Simulation summary

AuScS2 [R-3m], temperature: 300 by Boltzmann equation in PET-MAD (on a structure that the potential relaxed and DFT didn't) => free path beyond which half of the heat is carried at 300 K by the Boltzmann equation in a learned potential 36.7 nm
FeTeS [No. 198], temperature: 300, grain: 50 by Boltzmann equation in PET-MAD (on a structure that the potential relaxed and DFT didn't) => free path beyond which half of the heat is carried at 300 K by the Boltzmann equation in a learned potential 54.9 nm, mean lattice thermal conductivity in grains of 50 nm at 300 K by the Boltzmann equation in a learned potential 4.7 W/(m K)
KNaRh2O4 [P2/m], temperature: 300 by Boltzmann equation in PET-MAD (on a structure that the potential relaxed and DFT didn't) => free path beyond which half of the heat is carried at 300 K by the Boltzmann equation in a learned potential 29.5 nm
La2CeO4F2 [No. 139], temperature: 300 by Boltzmann equation in PET-OMat (on a structure that the potential relaxed and DFT didn't) => free path beyond which half of the heat is carried at 300 K by the Boltzmann equation in a learned potential 8.3 nm